DFT results

Within r2SCAN, amorphous Si0.72Sc0.28OxNy (N/(N+O) = 0.28) (remark: a learned potential made the glass) is found to have a calculated band gap Eg including band-tail states of 3.158 eV.
amorphous Ta0.4Si0.39Y0.12Ti0.09O2.14 was studied in HSE06 (remark: a learned potential made the glass), where its calculated band gap Eg including band-tail states equals 4.592 eV.
amorphous Si0.56Mg0.44OxNy (N/(N+O) = 0.3) was studied in HSE06 (remark: a learned potential made the glass), where its calculated band gap Eg including band-tail states equals 4.173 eV.
amorphous Al0.66Y0.21Ta0.13O1.63 was studied in HSE06 (remark: a learned potential made the glass), where its calculated band gap Eg including band-tail states equals 5.358 eV.
Within HSE06, amorphous Si0.48Y0.36Ta0.16O1.9 (remark: a learned potential made the glass) is found to have a calculated band gap Eg including band-tail states of 5.456 eV.
Within HSE06, amorphous Si50Sc27La23 oxide (remark: a learned potential made the glass) is found to have a calculated band gap Eg including band-tail states of 5.738 eV.
Within HSE06, amorphous Si81Ta14Ti5 oxide (remark: a learned potential made the glass) is found to have a calculated band gap Eg including band-tail states of 5.317 eV.
Within HSE06, amorphous Si0.69Y0.31O1.845 (remark: a learned potential made the glass) is found to have a calculated band gap Eg including band-tail states of 5.771 eV.
amorphous Si0.71Sc0.29O1.855 was studied in r2SCAN (remark: a learned potential made the glass), where its calculated band gap Eg including band-tail states equals 4.491 eV.
Within HSE06, amorphous Si–N (42.9 at.% Si and 57.1 at.% N) (remark: a learned potential made the glass) is found to have a calculated Eg including band tails of 4.21 eV.
Within HSE06, amorphous Al0.36Si0.36Mg0.28O1.54 (remark: a learned potential made the glass) is found to have a calculated band gap Eg including band-tail states of 5.272 eV.
amorphous Si0.61Y0.24Ta0.08Ti0.07O1.92 was studied in r2SCAN (remark: a learned potential made the glass), where its calculated band gap Eg including band-tail states equals 3.358 eV.
Within r2SCAN, amorphous Si0.84Al0.16O1.92 (remark: a learned potential made the glass) is found to have a calculated band gap Eg including band-tail states of 4.784 eV.
Within r2SCAN, amorphous Si0.78Mg0.14Y0.08OxNy (N/(N+O) = 0.37) (remark: a learned potential made the glass) is found to have a calculated band gap Eg including band-tail states of 3.447 eV.
Within r2SCAN, amorphous Si0.46Al0.37Y0.17OxNy (N/(N+O) = 0.07) (remark: a learned potential made the glass) is found to have a calculated band gap Eg including band-tail states of 3.909 eV.
amorphous Si0.76Y0.13Ti0.06La0.05O1.91 was studied in HSE06 (remark: a learned potential made the glass), where its calculated band gap Eg including band-tail states equals 5.222 eV.